DFT results

Formula & Symmetry & Functional & Density [g/cm³] & Energy above competing phases [meV/atom] & Cohesive energy [eV/atom] \\
\hline
Ta$_{3}$O$_{6}$N & Cm, #8 & r2SCAN & 7.89 & 9 & 7.38 \\